Relaxed structures from a DFT study of Co(PF3)4 adsorbed on Si-terminated CoSi2(111) precovered with 6.1 Si per nm²

They can include metastable forms and reference structures, such as a clean host or a free molecule. Learned potentials proposed many of the starting structures, and made any amorphous part.

A slab (Co49F12P4Si105), relaxed in rev-vdW-DF2 with the first 72 atoms held:
170
Lattice="13.1029 0 0 -6.5515 11.3475 0 0 0 32.5" pbc="T T F"
Si 4.368 0 6
Si 10.919 0 6
Si 1.092 1.891 6
Si 7.643 1.891 6
Si -2.184 3.783 6
Si 4.368 3.783 6
Si 1.092 5.674 6
Si 7.643 5.674 6
Si -2.184 7.565 6
Si 4.368 7.565 6
Si -5.46 9.456 6
Si 1.092 9.456 6
Co 2.184 0 6.772
Co 8.735 0 6.772
Co -1.092 1.891 6.772
Co 5.46 1.891 6.772
Co 2.184 3.783 6.772
Co 8.735 3.783 6.772
Co -1.092 5.674 6.772
Co 5.459 5.674 6.772
Co -4.368 7.565 6.772
Co 2.184 7.565 6.772
Co -1.092 9.456 6.772
Co 5.459 9.456 6.772
Si 0 0 7.544
Si 6.551 0 7.544
Si 3.276 1.891 7.544
Si 9.827 1.891 7.544
Si 0 3.783 7.544
Si 6.551 3.783 7.544
Si -3.276 5.674 7.544
Si 3.276 5.674 7.544
Si 0 7.565 7.544
Si 6.551 7.565 7.544
Si -3.276 9.456 7.544
Si 3.276 9.456 7.544
Si 2.184 0 9.088
Si 8.735 0 9.088
Si -1.092 1.891 9.088
Si 5.46 1.891 9.088
Si 2.184 3.783 9.088
Si 8.735 3.783 9.088
Si -1.092 5.674 9.088
Si 5.459 5.674 9.088
Si -4.368 7.565 9.088
Si 2.184 7.565 9.088
Si -1.092 9.456 9.088
Si 5.459 9.456 9.088
Co 0 0 9.861
Co 6.551 0 9.861
Co 3.276 1.891 9.861
Co 9.827 1.891 9.861
Co 0 3.783 9.861
Co 6.551 3.783 9.861
Co -3.276 5.674 9.861
Co 3.276 5.674 9.861
Co 0 7.565 9.861
Co 6.551 7.565 9.861
Co -3.276 9.456 9.861
Co 3.276 9.456 9.861
Si 4.368 0 10.633
Si 10.919 0 10.633
Si 1.092 1.891 10.633
Si 7.643 1.891 10.633
Si -2.184 3.783 10.633
Si 4.368 3.783 10.633
Si 1.092 5.674 10.633
Si 7.643 5.674 10.633
Si -2.184 7.565 10.633
Si 4.368 7.565 10.633
Si -5.46 9.456 10.633
Si 1.092 9.456 10.633
Si 6.562 0.027 12.175
Si 13.079 0.001 12.185
Si 3.273 1.906 12.182
Si 9.825 1.894 12.175
Si -0.012 3.782 12.175
Si 6.565 3.79 12.186
Si -3.282 5.689 12.17
Si 3.285 5.675 12.181
Si 0.008 7.58 12.174
Si 6.569 7.564 12.182
Si -3.283 9.462 12.179
Si 3.28 9.458 12.169
Co 4.363 0.015 12.918
Co 1.092 1.891 12.931
Co 4.376 3.787 12.948
Co 10.901 3.804 12.944
Co 1.095 5.671 12.927
Co -2.179 7.572 12.943
Co 4.387 7.568 12.931
Co 1.104 9.486 12.943
Co 7.633 9.468 12.945
Co 7.662 1.904 12.985
Co 7.659 5.681 12.973
Co 4.336 11.337 12.974
Si 2.195 7.57 13.648
Si 2.172 0.002 13.722
Si 5.46 1.893 13.714
Si 12.003 1.891 13.683
Si 2.179 3.773 13.724
Si -1.072 5.687 13.704
Si 5.47 5.668 13.729
Si -4.364 7.585 13.734
Si -1.083 9.485 13.689
Si 5.455 9.454 13.736
Si 8.726 0.011 13.803
Si 8.739 3.798 13.782
Si 4.32 0.016 15.207
Si 1.052 1.881 15.244
Si -2.135 3.818 15.212
Si 4.336 3.78 15.25
Si 1.115 5.64 15.221
Si 4.404 7.533 15.228
Si -2.133 7.609 15.214
Si 1.109 9.471 15.229
Si 7.615 9.453 15.248
Si 7.612 1.939 15.279
Si 7.631 5.682 15.274
Si 4.34 11.317 15.284
Co 2.223 7.529 15.907
Co 5.415 1.879 16.022
Co 11.974 1.929 15.984
Co -1.135 9.496 16.003
Co 2.127 0.007 16.053
Co 2.155 3.76 16.059
Co 5.481 5.646 16.057
Co -1.028 5.685 16.069
Co -4.35 7.626 16.098
Co 5.456 9.449 16.065
Co 8.67 0.006 16.236
Co 8.765 3.827 16.201
Si -3.215 5.758 16.506
Si 9.852 1.918 16.583
Si 6.453 0.035 16.741
Si 3.249 1.871 16.685
Si 3.282 5.66 16.653
Si 0.097 7.581 16.667
Si 6.521 7.555 16.719
Si -3.29 9.533 16.666
Si 0.02 3.747 16.835
Si 6.459 3.743 16.819
Si 3.31 9.332 16.79
Si 6.513 11.345 16.815
Si -0.53 9.243 18.227
Si 11.917 1.691 18.318
Si 1.778 10.217 18.347
Si -1.394 5.483 18.356
Si -4.071 7.219 18.387
Si 8.031 3 18.454
Si 9.412 4.81 18.611
Si 9.339 0.963 18.667
Si -1.867 7.639 19.422
F -3.796 10.018 20.403
F 0.941 6.634 20.565
F -1.636 10.953 20.766
F 1.214 8.884 21.285
P -2.565 9.826 21.373
F -2.619 4.877 21.56
F 8.595 6.33 21.622
P 0.297 7.633 21.603
Co -1.756 7.95 21.822
P -3.005 6.312 22.106
F -3.138 10.683 22.575
F 1.099 7.124 22.87
F -3.298 5.865 23.6
P -1.6 8.371 23.867
F -0.721 9.599 24.312
F -2.9 8.707 24.68
F -0.998 7.293 24.835

A slab (Co49F12P4Si105), relaxed in rev-vdW-DF2 with the first 72 atoms held:
170
Lattice="13.1029 0 0 -6.5515 11.3475 0 0 0 32.5" pbc="T T F"
Si 4.368 0 6
Si 10.919 0 6
Si 1.092 1.891 6
Si 7.643 1.891 6
Si -2.184 3.783 6
Si 4.368 3.783 6
Si 1.092 5.674 6
Si 7.643 5.674 6
Si -2.184 7.565 6
Si 4.368 7.565 6
Si -5.46 9.456 6
Si 1.092 9.456 6
Co 2.184 0 6.772
Co 8.735 0 6.772
Co -1.092 1.891 6.772
Co 5.46 1.891 6.772
Co 2.184 3.783 6.772
Co 8.735 3.783 6.772
Co -1.092 5.674 6.772
Co 5.459 5.674 6.772
Co -4.368 7.565 6.772
Co 2.184 7.565 6.772
Co -1.092 9.456 6.772
Co 5.459 9.456 6.772
Si 0 0 7.544
Si 6.551 0 7.544
Si 3.276 1.891 7.544
Si 9.827 1.891 7.544
Si 0 3.783 7.544
Si 6.551 3.783 7.544
Si -3.276 5.674 7.544
Si 3.276 5.674 7.544
Si 0 7.565 7.544
Si 6.551 7.565 7.544
Si -3.276 9.456 7.544
Si 3.276 9.456 7.544
Si 2.184 0 9.088
Si 8.735 0 9.088
Si -1.092 1.891 9.088
Si 5.46 1.891 9.088
Si 2.184 3.783 9.088
Si 8.735 3.783 9.088
Si -1.092 5.674 9.088
Si 5.459 5.674 9.088
Si -4.368 7.565 9.088
Si 2.184 7.565 9.088
Si -1.092 9.456 9.088
Si 5.459 9.456 9.088
Co 0 0 9.861
Co 6.551 0 9.861
Co 3.276 1.891 9.861
Co 9.827 1.891 9.861
Co 0 3.783 9.861
Co 6.551 3.783 9.861
Co -3.276 5.674 9.861
Co 3.276 5.674 9.861
Co 0 7.565 9.861
Co 6.551 7.565 9.861
Co -3.276 9.456 9.861
Co 3.276 9.456 9.861
Si 4.368 0 10.633
Si 10.919 0 10.633
Si 1.092 1.891 10.633
Si 7.643 1.891 10.633
Si -2.184 3.783 10.633
Si 4.368 3.783 10.633
Si 1.092 5.674 10.633
Si 7.643 5.674 10.633
Si -2.184 7.565 10.633
Si 4.368 7.565 10.633
Si -5.46 9.456 10.633
Si 1.092 9.456 10.633
Si 6.562 0.027 12.175
Si 13.079 0 12.185
Si 3.273 1.907 12.182
Si 9.825 1.893 12.175
Si -0.011 3.782 12.174
Si 6.566 3.79 12.186
Si -3.282 5.689 12.17
Si 3.285 5.674 12.181
Si 0.007 7.581 12.174
Si 6.569 7.564 12.182
Si -3.282 9.462 12.179
Si 3.28 9.457 12.169
Co 4.363 0.016 12.918
Co 1.093 1.891 12.931
Co 4.376 3.787 12.948
Co 10.902 3.803 12.943
Co 1.095 5.671 12.927
Co -2.18 7.572 12.943
Co 4.387 7.567 12.931
Co 1.104 9.486 12.943
Co 7.633 9.467 12.945
Co 7.662 1.903 12.986
Co 7.659 5.681 12.973
Co 4.336 11.337 12.975
Si 2.195 7.57 13.648
Si 2.172 0.002 13.722
Si 5.46 1.893 13.715
Si 12.003 1.891 13.681
Si 2.18 3.773 13.725
Si -1.072 5.686 13.704
Si 5.47 5.668 13.729
Si -4.364 7.585 13.736
Si -1.083 9.485 13.687
Si 5.455 9.454 13.735
Si 8.726 0.011 13.805
Si 8.739 3.798 13.781
Si 4.32 0.018 15.206
Si 1.052 1.881 15.243
Si -2.135 3.818 15.21
Si 1.115 5.639 15.222
Si 4.404 7.533 15.227
Si -2.134 7.608 15.214
Si 1.108 9.472 15.23
Si 7.616 9.452 15.248
Si 7.613 1.937 15.28
Si 4.336 3.779 15.25
Si 7.632 5.681 15.275
Si 4.339 11.316 15.284
Co 2.223 7.53 15.906
Co 5.417 1.879 16.024
Co 11.974 1.928 15.982
Co -1.138 9.497 15.999
Co 2.127 0.007 16.051
Co 2.155 3.76 16.06
Co 5.481 5.645 16.057
Co -1.029 5.685 16.068
Co -4.351 7.624 16.103
Co 5.456 9.449 16.064
Co 8.67 0.004 16.243
Co 8.767 3.826 16.198
Si -3.216 5.756 16.509
Si 9.853 1.918 16.582
Si 6.453 0.033 16.745
Si 3.25 1.87 16.685
Si 3.282 5.66 16.653
Si 0.097 7.582 16.661
Si 6.519 7.555 16.718
Si -3.29 9.534 16.665
Si 0.02 3.745 16.835
Si 6.461 3.743 16.82
Si 3.312 9.331 16.788
Si 6.513 11.345 16.814
Si -0.522 9.242 18.219
Si 11.916 1.689 18.316
Si 8.042 3.005 18.45
Si -1.391 5.492 18.352
Si -4.064 7.224 18.389
Si 1.788 10.205 18.36
Si 9.418 4.819 18.628
Si 9.338 0.961 18.663
Si -1.864 7.65 19.419
F -3.266 10.334 20.338
F 1.16 7.363 20.393
F -1.03 10.927 20.922
F 0.186 5.432 21.39
P -2.163 9.926 21.393
F 9.799 5.171 21.578
P 0.145 7.002 21.551
F 8.324 7.047 21.644
Co -1.706 7.93 21.813
P -3.324 6.662 22.119
F -2.707 10.812 22.587
F 1.189 7.104 22.74
F 9.399 6.302 23.616
P -1.381 8.3 23.846
F -0.277 9.34 24.259
F -2.559 8.854 24.723
F -0.944 7.112 24.777

A slab (Co49F12P4Si105), relaxed in rev-vdW-DF2 with the first 72 atoms held:
170
Lattice="13.1029 0 0 -6.5515 11.3475 0 0 0 32.5" pbc="T T F"
Si 4.368 0 6
Si 10.919 0 6
Si 1.092 1.891 6
Si 7.643 1.891 6
Si -2.184 3.783 6
Si 4.368 3.783 6
Si 1.092 5.674 6
Si 7.643 5.674 6
Si -2.184 7.565 6
Si 4.368 7.565 6
Si -5.46 9.456 6
Si 1.092 9.456 6
Co 2.184 0 6.772
Co 8.735 0 6.772
Co -1.092 1.891 6.772
Co 5.46 1.891 6.772
Co 2.184 3.783 6.772
Co 8.735 3.783 6.772
Co -1.092 5.674 6.772
Co 5.459 5.674 6.772
Co -4.368 7.565 6.772
Co 2.184 7.565 6.772
Co -1.092 9.456 6.772
Co 5.459 9.456 6.772
Si 0 0 7.544
Si 6.551 0 7.544
Si 3.276 1.891 7.544
Si 9.827 1.891 7.544
Si 0 3.783 7.544
Si 6.551 3.783 7.544
Si -3.276 5.674 7.544
Si 3.276 5.674 7.544
Si 0 7.565 7.544
Si 6.551 7.565 7.544
Si -3.276 9.456 7.544
Si 3.276 9.456 7.544
Si 2.184 0 9.088
Si 8.735 0 9.088
Si -1.092 1.891 9.088
Si 5.46 1.891 9.088
Si 2.184 3.783 9.088
Si 8.735 3.783 9.088
Si -1.092 5.674 9.088
Si 5.459 5.674 9.088
Si -4.368 7.565 9.088
Si 2.184 7.565 9.088
Si -1.092 9.456 9.088
Si 5.459 9.456 9.088
Co 0 0 9.861
Co 6.551 0 9.861
Co 3.276 1.891 9.861
Co 9.827 1.891 9.861
Co 0 3.783 9.861
Co 6.551 3.783 9.861
Co -3.276 5.674 9.861
Co 3.276 5.674 9.861
Co 0 7.565 9.861
Co 6.551 7.565 9.861
Co -3.276 9.456 9.861
Co 3.276 9.456 9.861
Si 4.368 0 10.633
Si 10.919 0 10.633
Si 1.092 1.891 10.633
Si 7.643 1.891 10.633
Si -2.184 3.783 10.633
Si 4.368 3.783 10.633
Si 1.092 5.674 10.633
Si 7.643 5.674 10.633
Si -2.184 7.565 10.633
Si 4.368 7.565 10.633
Si -5.46 9.456 10.633
Si 1.092 9.456 10.633
Si 6.562 0.027 12.175
Si 13.078 0.001 12.185
Si 3.273 1.906 12.182
Si 9.825 1.895 12.175
Si -0.011 3.782 12.175
Si 6.565 3.79 12.186
Si -3.282 5.689 12.17
Si 3.284 5.675 12.181
Si 0.008 7.58 12.174
Si 6.568 7.564 12.182
Si -3.282 9.462 12.179
Si 3.28 9.457 12.169
Co 4.363 0.015 12.919
Co 1.093 1.891 12.932
Co 4.375 3.787 12.948
Co 10.902 3.804 12.945
Co 1.094 5.671 12.928
Co -2.178 7.572 12.942
Co 4.387 7.568 12.931
Co 1.104 9.486 12.943
Co 7.632 9.468 12.944
Co 7.661 1.904 12.986
Co 7.658 5.68 12.971
Co 4.336 11.337 12.974
Si 2.195 7.57 13.648
Si 2.172 0.002 13.723
Si 5.46 1.893 13.714
Si 12.003 1.891 13.682
Si 2.179 3.773 13.725
Si -1.072 5.687 13.707
Si 5.469 5.668 13.729
Si -4.364 7.585 13.731
Si -1.083 9.485 13.688
Si 5.455 9.454 13.736
Si 8.726 0.012 13.803
Si 8.739 3.798 13.782
Si 4.32 0.015 15.207
Si 1.052 1.88 15.244
Si -2.135 3.819 15.213
Si 1.114 5.64 15.222
Si 4.405 7.533 15.228
Si -2.132 7.61 15.213
Si 1.109 9.471 15.23
Si 7.615 9.453 15.247
Si 7.612 1.939 15.279
Si 4.335 3.78 15.25
Si 7.631 5.681 15.273
Si 4.34 11.316 15.283
Co 2.223 7.529 15.907
Co 5.415 1.878 16.023
Co 11.973 1.928 15.982
Co -1.135 9.496 16.002
Co 2.127 0.006 16.054
Co 2.154 3.76 16.06
Co 5.481 5.646 16.057
Co -1.027 5.686 16.075
Co -4.35 7.625 16.09
Co 5.456 9.448 16.065
Co 8.67 0.006 16.237
Co 8.765 3.827 16.202
Si -3.216 5.759 16.505
Si 9.853 1.918 16.583
Si 6.453 0.034 16.743
Si 3.249 1.87 16.685
Si 3.282 5.659 16.653
Si 0.099 7.582 16.668
Si 6.522 7.555 16.72
Si -3.29 9.531 16.667
Si 0.018 3.745 16.835
Si 6.459 3.742 16.819
Si 3.311 9.332 16.789
Si 6.512 11.345 16.816
Si -0.531 9.243 18.225
Si 11.92 1.691 18.317
Si 1.78 10.219 18.348
Si -1.403 5.503 18.361
Si -4.086 7.221 18.377
Si 8.031 3 18.454
Si 9.406 4.814 18.612
Si 9.343 0.964 18.668
Si -1.892 7.66 19.422
F -4.112 9.85 20.521
F 0.947 6.844 20.574
F -1.992 10.932 20.569
P -2.77 9.798 21.349
F 1.1 9.087 21.356
F -2.486 4.865 21.58
F 8.638 6.194 21.605
P 0.241 7.784 21.628
Co -1.827 7.991 21.822
P -2.969 6.277 22.108
F -3.257 10.705 22.554
F 1.048 7.281 22.893
F -3.253 5.826 23.602
P -1.713 8.438 23.864
F -0.901 9.709 24.309
F -3.038 8.715 24.66
F -1.07 7.398 24.848

A slab (Co49F12P4Si105), relaxed in rev-vdW-DF2 with the first 72 atoms held:
170
Lattice="13.1029 0 0 -6.5515 11.3475 0 0 0 32.5" pbc="T T F"
Si 4.368 0 6
Si 10.919 0 6
Si 1.092 1.891 6
Si 7.643 1.891 6
Si -2.184 3.783 6
Si 4.368 3.783 6
Si 1.092 5.674 6
Si 7.643 5.674 6
Si -2.184 7.565 6
Si 4.368 7.565 6
Si -5.46 9.456 6
Si 1.092 9.456 6
Co 2.184 0 6.772
Co 8.735 0 6.772
Co -1.092 1.891 6.772
Co 5.46 1.891 6.772
Co 2.184 3.783 6.772
Co 8.735 3.783 6.772
Co -1.092 5.674 6.772
Co 5.459 5.674 6.772
Co -4.368 7.565 6.772
Co 2.184 7.565 6.772
Co -1.092 9.456 6.772
Co 5.459 9.456 6.772
Si 0 0 7.544
Si 6.551 0 7.544
Si 3.276 1.891 7.544
Si 9.827 1.891 7.544
Si 0 3.783 7.544
Si 6.551 3.783 7.544
Si -3.276 5.674 7.544
Si 3.276 5.674 7.544
Si 0 7.565 7.544
Si 6.551 7.565 7.544
Si -3.276 9.456 7.544
Si 3.276 9.456 7.544
Si 2.184 0 9.088
Si 8.735 0 9.088
Si -1.092 1.891 9.088
Si 5.46 1.891 9.088
Si 2.184 3.783 9.088
Si 8.735 3.783 9.088
Si -1.092 5.674 9.088
Si 5.459 5.674 9.088
Si -4.368 7.565 9.088
Si 2.184 7.565 9.088
Si -1.092 9.456 9.088
Si 5.459 9.456 9.088
Co 0 0 9.861
Co 6.551 0 9.861
Co 3.276 1.891 9.861
Co 9.827 1.891 9.861
Co 0 3.783 9.861
Co 6.551 3.783 9.861
Co -3.276 5.674 9.861
Co 3.276 5.674 9.861
Co 0 7.565 9.861
Co 6.551 7.565 9.861
Co -3.276 9.456 9.861
Co 3.276 9.456 9.861
Si 4.368 0 10.633
Si 10.919 0 10.633
Si 1.092 1.891 10.633
Si 7.643 1.891 10.633
Si -2.184 3.783 10.633
Si 4.368 3.783 10.633
Si 1.092 5.674 10.633
Si 7.643 5.674 10.633
Si -2.184 7.565 10.633
Si 4.368 7.565 10.633
Si -5.46 9.456 10.633
Si 1.092 9.456 10.633
Si 6.55 0 12.178
Si 13.093 0.005 12.178
Si 3.294 1.893 12.191
Si 9.821 1.894 12.166
Si 0.02 3.784 12.174
Si 6.543 3.778 12.177
Si -3.278 5.68 12.166
Si 3.28 5.684 12.194
Si 0.015 7.564 12.176
Si 6.551 7.577 12.18
Si -3.27 9.46 12.183
Si 3.273 9.451 12.177
Co 1.124 1.882 12.939
Co 7.631 1.891 12.948
Co -2.166 3.805 12.935
Co 4.364 3.792 12.95
Co 7.628 5.671 12.927
Co -2.158 7.562 12.944
Co -5.468 9.482 12.942
Co 1.092 9.456 12.942
Co 4.372 0.004 12.967
Co 1.099 5.677 12.955
Co 4.378 7.573 12.958
Co 4.35 11.329 12.955
Si -1.084 1.887 13.614
Si -4.367 7.571 13.644
Si 8.722 0.01 13.731
Si 5.457 1.905 13.747
Si 2.178 3.776 13.739
Si 8.748 3.788 13.673
Si 5.464 5.674 13.745
Si 2.192 7.577 13.72
Si -1.084 9.47 13.739
Si -1.074 5.681 13.757
Si 5.466 9.46 13.756
Si -4.361 11.341 13.76
Si -2.117 3.823 15.239
Si 7.623 5.665 15.236
Si -2.135 7.577 15.234
Si 1.097 9.499 15.243
Si 4.383 0.024 15.287
Si 1.079 1.859 15.266
Si 7.61 1.948 15.263
Si 4.325 3.82 15.26
Si 1.117 5.686 15.254
Si 4.404 7.553 15.266
Si 7.644 9.416 15.254
Si 4.308 11.289 15.28
Co 11.968 1.863 15.85
Co -4.315 7.526 15.904
Co 8.81 3.812 15.963
Co 2.227 7.608 16.018
Co 8.622 0.039 16.074
Co 5.439 1.977 16.058
Co 2.129 3.783 16.065
Co 5.479 5.665 16.076
Co 5.478 9.444 16.087
Co -1.084 9.478 16.077
Co -4.369 11.306 16.087
Co -1.039 5.683 16.163
Si 3.25 1.891 16.681
Si 9.857 1.893 16.654
Si 3.276 5.679 16.694
Si 0.113 7.599 16.687
Si 13.078 0.015 16.827
Si -3.274 5.69 16.781
Si 6.576 7.552 16.799
Si 6.445 0.116 16.905
Si -0.028 3.691 16.863
Si 6.588 3.809 16.869
Si -3.302 9.435 16.874
Si 3.308 9.465 16.855
Si -0.998 1.829 18.2
Si 8.66 7.629 18.186
Si 8.679 3.791 18.26
Si -1.287 8.769 18.298
Si 2.189 11.056 18.338
Si -1.365 6.226 18.36
Si 9.837 1.764 19.106
Si -0.041 10.559 19.238
Si 9.604 5.74 19.431
F 4.271 1.623 19.86
F 6.512 2.448 19.981
F -3.368 10.003 20.708
P 5.527 1.535 20.812
F 1.541 8.598 21.064
F -1.978 8.212 21.458
F 2.728 10.626 21.502
Co -0.472 11.033 21.577
P -2.13 9.776 21.666
F 5.067 2.66 21.829
P 1.318 9.978 21.801
F -2.944 9.707 23.023
F 1.666 9.46 23.256
P 6.035 0.318 23.575
F 4.759 1.069 24.101
F 7.128 1.326 24.093
F -0.408 10.597 24.721

A slab (Co48Si105), relaxed in rev-vdW-DF2 with the first 72 atoms held:
153
Lattice="13.1029 0 0 -6.5515 11.3475 0 0 0 32.5" pbc="T T F"
Si 4.368 0 6
Si 10.919 0 6
Si 1.092 1.891 6
Si 7.643 1.891 6
Si -2.184 3.783 6
Si 4.368 3.783 6
Si 1.092 5.674 6
Si 7.643 5.674 6
Si -2.184 7.565 6
Si 4.368 7.565 6
Si -5.46 9.456 6
Si 1.092 9.456 6
Co 2.184 0 6.772
Co 8.735 0 6.772
Co -1.092 1.891 6.772
Co 5.46 1.891 6.772
Co 2.184 3.783 6.772
Co 8.735 3.783 6.772
Co -1.092 5.674 6.772
Co 5.459 5.674 6.772
Co -4.368 7.565 6.772
Co 2.184 7.565 6.772
Co -1.092 9.456 6.772
Co 5.459 9.456 6.772
Si 0 0 7.544
Si 6.551 0 7.544
Si 3.276 1.891 7.544
Si 9.827 1.891 7.544
Si 0 3.783 7.544
Si 6.551 3.783 7.544
Si -3.276 5.674 7.544
Si 3.276 5.674 7.544
Si 0 7.565 7.544
Si 6.551 7.565 7.544
Si -3.276 9.456 7.544
Si 3.276 9.456 7.544
Si 2.184 0 9.088
Si 8.735 0 9.088
Si -1.092 1.891 9.088
Si 5.46 1.891 9.088
Si 2.184 3.783 9.088
Si 8.735 3.783 9.088
Si -1.092 5.674 9.088
Si 5.459 5.674 9.088
Si -4.368 7.565 9.088
Si 2.184 7.565 9.088
Si -1.092 9.456 9.088
Si 5.459 9.456 9.088
Co 0 0 9.861
Co 6.551 0 9.861
Co 3.276 1.891 9.861
Co 9.827 1.891 9.861
Co 0 3.783 9.861
Co 6.551 3.783 9.861
Co -3.276 5.674 9.861
Co 3.276 5.674 9.861
Co 0 7.565 9.861
Co 6.551 7.565 9.861
Co -3.276 9.456 9.861
Co 3.276 9.456 9.861
Si 4.368 0 10.633
Si 10.919 0 10.633
Si 1.092 1.891 10.633
Si 7.643 1.891 10.633
Si -2.184 3.783 10.633
Si 4.368 3.783 10.633
Si 1.092 5.674 10.633
Si 7.643 5.674 10.633
Si -2.184 7.565 10.633
Si 4.368 7.565 10.633
Si -5.46 9.456 10.633
Si 1.092 9.456 10.633
Si 6.561 0.026 12.174
Si 13.082 0 12.183
Si 3.276 1.905 12.182
Si 9.826 1.897 12.175
Si -0.005 3.781 12.174
Si 6.566 3.79 12.184
Si -3.282 5.69 12.171
Si 3.285 5.674 12.182
Si 0.007 7.581 12.177
Si 6.564 7.568 12.185
Si -3.282 9.464 12.181
Si 3.278 9.456 12.17
Co 4.365 0.018 12.921
Co 1.098 1.889 12.931
Co -2.195 3.807 12.938
Co 4.378 3.785 12.948
Co 1.097 5.671 12.925
Co -2.182 7.572 12.949
Co 4.381 7.567 12.934
Co 1.105 9.486 12.943
Co 7.633 9.467 12.948
Co 7.66 1.901 12.982
Co 7.655 5.685 12.968
Co 4.336 11.338 12.968
Si 2.176 0 13.725
Si 5.462 1.893 13.72
Si 12.006 1.891 13.669
Si 2.182 3.773 13.724
Si -1.069 5.69 13.709
Si 5.469 5.67 13.727
Si -4.366 7.584 13.741
Si 2.19 7.57 13.662
Si -1.084 9.484 13.688
Si 5.453 9.455 13.731
Si 8.727 0.012 13.8
Si 8.74 3.799 13.764
Si 4.327 0.019 15.209
Si 1.059 1.88 15.243
Si -2.128 3.824 15.207
Si 1.123 5.646 15.218
Si 4.393 7.533 15.231
Si -2.138 7.605 15.226
Si 1.108 9.482 15.23
Si 7.614 1.938 15.272
Si 4.343 3.779 15.251
Si 7.633 5.679 15.273
Si 7.612 9.457 15.253
Si 4.337 11.318 15.276
Co 2.21 7.536 15.929
Co 5.427 1.881 16.032
Co 11.979 1.923 15.959
Co -1.134 9.493 15.998
Co 2.136 0.004 16.058
Co 2.163 3.761 16.06
Co 5.478 5.647 16.052
Co -1.013 5.686 16.072
Co -4.357 7.621 16.103
Co 5.442 9.451 16.056
Co 8.673 0.019 16.232
Co 8.776 3.827 16.158
Si -3.218 5.742 16.519
Si 9.863 1.925 16.568
Si 3.256 1.873 16.687
Si 3.283 5.661 16.659
Si 0.089 7.597 16.694
Si 6.518 7.56 16.69
Si -3.292 9.524 16.683
Si 6.457 0.028 16.761
Si 0.014 3.74 16.793
Si 6.479 3.75 16.821
Si 3.304 9.345 16.801
Si 6.511 11.342 16.812
Si 11.925 1.684 18.304
Si -0.585 9.282 18.257
Si 1.748 10.243 18.346
Si 8.143 3.059 18.408
Si -1.421 5.795 18.354
Si -3.845 7.308 18.398
Si 9.366 0.97 18.655
Si 9.473 4.911 18.738
Si -1.844 7.763 19.718
